Calculated properties

We ran RPBE ΔSCF on r2SCAN+rVV10 geometries on an O atom (in CO2; bonded to C, and to 3 Ti of the surface) of reacted CO2 (turned into CHNO2 (with NH from the slab, on Ti)) on NH/TiN(111) (1 ML, bulk-continuation N sites) (at a coverage of 1.08/nm²) (remark: not checked against measurements; an idealized termination; other products may be lower) and found that its BE(O 1s) + Φ(adsorbate-free surface) − BE(O 1s, O bonded to C in CO2 gas) is -7.41 eV.

When an O atom (bonded to C and Hf, and to Mo of the surface; one of 3 alike) of intact adsorbed Hf(OtBu)4 on Mo(110) (clean surface) (at a coverage of 0.65/nm²) is calculated with r2SCAN ΔSCF on r2SCAN+rVV10 geometries (remark: not checked against measurements), the core-level O 1s binding-energy shift (relative to O bonded to C and Hf in gaseous Hf(OtBu)4, after adding the adsorbate-free surface's work function) is -0.31 eV, the initial-state part of the O 1s shift (relative to O bonded to C and Hf in gaseous Hf(OtBu)4, after adding the adsorbate-free surface's work function) is 1.94 eV and the final-state (screening) part of the O 1s shift (relative to O bonded to C and Hf in gaseous Hf(OtBu)4, after adding the adsorbate-free surface's work function) is -2.25 eV.

When an O atom (bonded to 3 La at 2.31 to 2.36 Å; 3.9 Å from the defect's centre; 6.3 Å into the amorphous La2O3 from the interface) at an O vacancy (charge +2; 3.5 Å into the amorphous La2O3 from the interface) in a stack of amorphous La2O3 on amorphous HfO2 is calculated with PBEsol ΔSCF on HSE06 geometries (remark: atoms' shifts narrowly missed their lab check; one small model of the interface; includes a wider rearrangement of the stack), the O 1s binding energy shift relative to the average inside the defect-free amorphous La2O3 is 0.02 eV, the initial-state component of the O 1s binding-energy shift, referenced to the average peak position inside the pristine a-La2O3 is 0.07 eV and the core-hole screening part of the oxygen 1s XPS peak shift from the mean position inside the defect-free amorphous La2O3 layer is -0.05 eV.

We ran HSE06 ΔSCF on r2SCAN+rVV10 geometries on an O atom (bonded to O and 2 Zn of the surface) of adsorbed atomic O on hydroxylated w-ZnO(0001) with a bridging OH coverage of 5.6 nm⁻² (at a coverage of 0.92/nm²) (remark: not checked against measurements; the slab has an unscreened polarization field; a bond of the surface opens; less sure, as electrons probably drifted into a level that the hole pulls down) and found that its O 1s CLS relative to O coordinated to 2 H in an isolated H2O molecule is -5.07 eV.

When an O atom (neighbours Ga at 1.79 Å (which has 4 O), Ga at 1.83 Å (4 O), Zn at 2.12 Å (5 O)) in a-GaZnO (Ga:Zn = 1:5) (quenched structure 5, no defects) is calculated with r2SCAN ΔSCF (remark: not checked against measurements; a learned potential made the glass), the O 1s core-level binding energy shift relative to the O average in the defect-free film is 0.31 eV.

When an added O atom (bonded to 4 Hf at 2.09 to 2.29 Å; 1.8 Å into the amorphous HfO2 from the interface) at interstitial O (charge 0; 1.8 Å into the amorphous HfO2 from the interface) in a stack of amorphous SiO2 with an amorphous HfO2 overlayer is calculated with PBEsol ΔSCF on HSE06 geometries (remark: atoms' shifts narrowly missed their lab check; one small model of the interface; includes a wider rearrangement of the stack; atoms move off their sites), the O 1s binding energy shift relative to the average inside the defect-free amorphous HfO2 is 0.37 eV, the initial-state component of the O 1s binding-energy shift, referenced to the average peak position inside the pristine a-HfO2 is 0.33 eV and the core-hole screening part of the oxygen 1s XPS peak shift from the mean position inside the defect-free amorphous HfO2 layer is 0.04 eV.

We ran HSE06 ΔSCF on r2SCAN geometries on an O atom (neighbours Ga at 2.00 Å (which has 5 O), In at 2.09 Å (5 O), In at 2.13 Å (6 O)) in a-InGaO (In:Ga = 1:1) (quenched structure 7, no defects) (remark: not checked against measurements; a learned potential made the glass) and found that its O 1s core-level binding energy shift relative to the O average in the defect-free film is -0.46 eV.

When an O atom (in C2H7O3Ti; bonded to C and Ti, and to Ti of the surface) of the adsorbed product of the step O-Ti(OMe)3* + H2O → O-Ti(OH)(OMe)2* + MeOH (earlier: Ti(OMe)4 monomer binds at O-H and loses OMe as MeOH) on hydroxylated anatase TiO2(001) at a terminal OH coverage of 4.7 nm⁻² (at a coverage of 0.78/nm²) is calculated with r2SCAN ΔSCF on r2SCAN+rVV10 geometries (remark: not checked against measurements; the real surface's full reconstruction is left out; the product may have lower forms), the core-level O 1s binding-energy shift (relative to O bonded to C and Ti in gaseous Ti(OMe)4) is 0.34 eV, the initial-state part of the O 1s shift (relative to O bonded to C and Ti in gaseous Ti(OMe)4) is 1.69 eV and the final-state (screening) part of the O 1s shift (relative to O bonded to C and Ti in gaseous Ti(OMe)4) is -1.35 eV.

When an O atom (bonded to 1 H at 1.05 Å and 2 Si at 1.72 to 1.73 Å; bonded to the added H; 4.2 Å into the amorphous SiO2 from the interface) at interstitial H (charge +1; 4.8 Å into the amorphous SiO2 from the interface) in a stack of film of SiO2 on (001) Si0.75Ge0.25 fully strained to Si is calculated with HSE06 ΔSCF (remark: atoms' shifts narrowly missed their lab check; one small model of the interface; the alloy is an ordered stand-in), the O 1s CLS vs. the same atom with the defect absent is 3.15 eV.

When an O atom (neighbours Ga at 1.84 Å (which has 4 O), Zn at 2.00 Å (4 O), Zn at 2.07 Å (3 O), Zn at 2.28 Å (4 O); 2.63 Å from the defect) at interstitial H (charge -1; as H on metal; nearest metals Zn at 1.7 Å, Zn at 1.7 Å, In at 3.2 Å, In at 3.2 Å and Zn at 3.5 Å) in amorphous mixed oxide of indium, gallium and zinc in the atomic proportions 2:1:2 is calculated with HSE06 ΔSCF on r2SCAN geometries (remark: not checked against measurements; a learned potential made the glass; usually not the lowest form at this charge; without the cell's charged background, about 0.2 eV higher per unit of positive charge), the O 1s core-level binding energy shift relative to the O average in the defect-free film is -0.44 eV.

We ran LAK ΔSCF on r2SCAN geometries on an O atom (neighbours Zn at 1.91 Å (which has 4 O), Zn at 2.04 Å (5 O), In at 2.11 Å (5 O), In at 2.24 Å (6 O)) in amorphous mixed oxide of indium, gallium and zinc in the atomic proportions 3:1:1 (quenched structure 8, no defects) (remark: not checked against measurements; a learned potential made the glass) and found that its O 1s core-level binding energy shift relative to the O average in the defect-free film is -0.35 eV.

When an O atom (in a molecule with no bond to the surface; bonded to S; one of 2 alike) of intact adsorbed MeSO3H on amorphous HfO2 with 6.7 OH groups/nm² (at a coverage of 0.84/nm²) is calculated with PBEsol ΔSCF on r2SCAN+rVV10 geometries (remark: not checked against measurements; one small patch, and a learned potential made the glass; at best metastable, as a reacted form is lower), the O 1s binding energy minus that of O bonded to S in gaseous CH3SO3H is -1.73 eV.

When an O atom (of a hydroxyl; neighbours Zn at 1.98 Å (which has 4 O), In at 2.23 Å (6 O); H at 0.980 Å; 0.98 Å from the defect) at interstitial H (charge -1; as a hydroxyl; nearest metals Zn at 2.4 Å, Zn at 2.5 Å, In at 2.7 Å, In at 3.0 Å and Zn at 3.1 Å) in amorphous mixed oxide of indium, gallium and zinc in the atomic proportions 5:1:3 is calculated with HSE06 ΔSCF on r2SCAN geometries (remark: a learned potential made the glass; it may ionize in a larger cell; metals trap two of the electrons, and in HSE06 such forms are almost never as stable as charge +1; without the cell's charged background, about 0.2 eV higher per unit of positive charge), the O 1s core-level binding energy shift relative to the O average in the defect-free film is 0.41 eV.

We ran r2SCAN ΔSCF on an O atom (neighbours Zn at 1.96 Å (which has 4 O), In at 2.06 Å (5 O), In at 2.09 Å (6 O); 2.58 Å from the defect) at an O vacancy with two H 4.3 Å away (charge 0; as two H on metals; the missing O was bonded to 4 In; the metals nearest to the vacant site are In at 2.2 Å, In at 2.7 Å, In at 2.7 Å, In at 2.9 Å and Zn at 3.0 Å) in a-InZnO (In:Zn = 1:2) (remark: not checked against measurements; a learned potential made the glass; includes a lasting rearrangement of the glass) and found that its O 1s core-level binding energy shift relative to the O average in the defect-free film is -0.17 eV.

When an O atom (neighbours Ga at 1.89 Å (which has 4 O), Ga at 1.97 Å (4 O), Zn at 1.97 Å (4 O), Zn at 2.29 Å (4 O); 2.53 Å from the defect) at an O vacancy holding one H (charge +1; as H on metal; the missing O was bonded to 1 Ga and 3 Zn; nearest metals Zn at 1.7 Å, Zn at 2.0 Å, Ga at 2.1 Å, Zn at 2.9 Å and Ga at 3.4 Å) in a-GaZnO (Ga:Zn = 1:1) is calculated with HSE06 ΔSCF on r2SCAN geometries (remark: not checked against measurements; a learned potential made the glass; without the cell's charged background, about 0.2 eV higher per unit of positive charge), the O 1s core-level binding energy shift relative to the O average in the defect-free film is -0.08 eV.

We ran LAK ΔSCF on r2SCAN geometries on an O atom (of a hydroxyl; neighbours Zn at 1.99 Å (which has 4 O), Zn at 2.07 Å (4 O), In at 2.17 Å (5 O); H at 1.022 Å; 1.02 Å from the defect) at interstitial H (charge +1; as a hydroxyl; nearest metals Zn at 2.4 Å, Zn at 2.5 Å, Zn at 2.5 Å, Zn at 2.6 Å and In at 2.7 Å) in a-InZnO (In:Zn = 1:5) (remark: a learned potential made the glass; without the cell's charged background, about 0.2 eV higher per unit of positive charge) and found that its O 1s core-level binding energy shift relative to the O average in the defect-free film is 1.44 eV.